DFT results

According to r2SCAN+rVV10 with HSE06 band edges, In vacancy in InGa2As3 [Cc] has a trap level Et − Ev (3-/+) of 0.58 eV and a trap depth Ec − Et (3-/+) of 0.43 eV.